DFT results

* interstitial O near the interface of amorphous Al2O3 on amorphous InGaZn4O7, 7.0 Å into the amorphous InGaZn4O7 from interface 2, bonded to 1 In + 3 Zn at charge +2, bonded to 1 Ga + 2 In + 1 Zn at charge -2: TASK (remark: one site in one model; the glass itself may hold the carrier; the defect moves or rebonds away from this site; not converged with the cell's size; the same calculation in HSE06 missed its lab check) (0/-2) charge transition level above the a-InGaZn4O7 VBM 0.43 eV
* interstitial H near the interface of amorphous HfO2 on amorphous InGaZn4O7, 4.7 Å into the amorphous HfO2 from interface 1, bonded to 1 O at charge +1, bonded to 3 Hf at charge -1: r2SCAN meta-GGA (remark: one site in one model; one charge is only metastable; the same calculation in HSE06 missed its lab check) (+1/-1) charge transition level above the a-InGaZn4O7 VBM 3.05 eV